formula & symmetry & case & functional & surface formation energy [J m-2] \\
\hline
SrAs3 & C2/m & (001) surface & r²SCAN & 0.40 \\
(101̄3)-oriented AlPtSr surface & P6̄m2 & - & r²SCAN & 0.88 \\
(112̄0)-oriented AgF₃ surface & P6₁22 & - & r²SCAN & 0.27 \\
Cr4CH2 & Pbam & (101) surface & r²SCAN & 1.92 \\
(321)-oriented Co₄Ga₃Zn surface & Im3̄m & - & r²SCAN & 1.94 \\
(301)-oriented AgBI₄ surface & I4̄ & - & r²SCAN & 0.10 \\
(0001)-oriented Fe₃GeMn₂ surface & P6₃/mmc & - & r²SCAN & 1.98 \\
(101̄7)-oriented ilmenite-type CuO₃V surface & R3̄ & - & r²SCAN & 0.62 \\